- ordered AgCuAl₀.₅In₀.₅GaSe₂Te₂ (space group C2, no. 5): DFT (PBEsol) theoretical min. direct gap 0.170 eV
- YGaB₂O₆ (space group R3̄, no. 148): optB86b-vdW theoretical min. direct gap 5.335 eV
- ScSiS₃ (space group R3̄, no. 148), on the lattice of ScSiSe3: rev-vdW-DF2 theoretical min. direct gap 1.447 eV
- Ca₂PbCl₆ (space group P3̄1m, no. 162): HSE06+D3 theoretical min. direct gap 5.095 eV, Voigt–Reuss–Hill shear modulus 7.66 GPa, VRH Young's modulus 19.59 GPa, second-order elastic constant C11 45.61 GPa, second-order elastic constant C12 12.70 GPa, second-order elastic constant C13 6.79 GPa
- MgZn6S6Se (space group R3m), -2% biaxial strain in the (0001) plane: hybrid DFT (HSE06) theoretical min. direct gap 2.772 eV
- ordered FrNa₀.₅Li₀.₅Te (space group P4̄m2, no. 115): DFT (r2SCAN) theoretical min. direct gap 2.390 eV
- NiZnC₄N₄ (space group P4₂/mcm, no. 132), at 3 GPa: DFT (r2SCAN) theoretical min. direct gap 3.311 eV
- ordered LiSn₀.₅Ge₀.₅Se₂ (space group Cm, no. 8): hybrid DFT (HSE06) theoretical min. direct gap 2.213 eV
- Li2TiF6 (space group P42/mnm), +2.4% biaxial strain in the (100) plane: HSE12 (remark: doubtful: the cell may not be fully relaxed) theoretical min. direct gap 7.354 eV
- ordered InSe₀.₅S₀.₅ (space group P2₁/m, no. 11): HSE06+D3(BJ) theoretical min. direct gap 1.398 eV, harmonic mean of the directional hole effective masses 0.322 m0
- K2Ge2Se5 (space group P21/c): DFT (PBEsol) theoretical min. direct gap 1.865 eV
- MgGeTeO₆ (space group P312, no. 149), on the lattice of CdGeTeO6: MN15 theoretical min. direct gap 6.557 eV
- CBrN (space group I4mm, no. 107), at 4 GPa: HISS theoretical min. direct gap 5.883 eV
- PbIn₂O₄ (space group Fd3̄m, no. 227): BEEF-vdW theoretical min. direct gap 2.271 eV
- K₆Fe₂O₅ (space group Cm, no. 8): PBEsol0 theoretical min. direct gap 3.519 eV, maximum spin magnetic moment on a single atom 3.566 μB
- Zr₂SnSSe₅ (space group Cm, no. 8): M06-HF theoretical min. direct gap 5.391 eV
- ordered CuZn₀.₅Cd₀.₅GaS₃ (space group P1, no. 1): DD-RSH-CAM theoretical min. direct gap 2.242 eV
- GaSiO₃ (space group P3̄1m, no. 162), +1.5% shear strain between [1-100] and [0001]: DFT (r2SCAN) theoretical min. direct gap 4.524 eV
- C₁₀H₆Se₂ (space group P1̄, no. 2), +1% biaxial strain in the (001) plane: HSE06+D3 theoretical min. direct gap 3.241 eV
- CaOF (space group C2/m, no. 12), +1.2% biaxial strain in the (001) plane: hybrid DFT (HSE06) theoretical min. direct gap 6.268 eV, strain energy per atom 1.638 meV per atom, average of the two in-plane principal stresses (tension taken as positive) 1.636 GPa
- wolframite indium niobate: hybrid DFT (HSE06) theoretical min. direct gap 5.037 eV, harmonic mean of the directional hole effective masses 1.852 m0
- C₉H₅N (space group P1̄, no. 2): HSE06+D3(BJ) theoretical min. direct gap 3.889 eV, harmonic mean of the directional hole effective masses 3.084 m0
- ordered W₀.₇₅Mo₀.₂₅O₃ (space group I4mm, no. 107), at 12 GPa: mTASK theoretical min. direct gap 1.140 eV
- Na2O (space group Fd-3m), -2% biaxial strain in the (111) plane: r²SCAN0 theoretical min. direct gap 3.213 eV, strain energy per atom 2.099 meV per atom, average of the two in-plane principal stresses (tension taken as positive) -0.427 GPa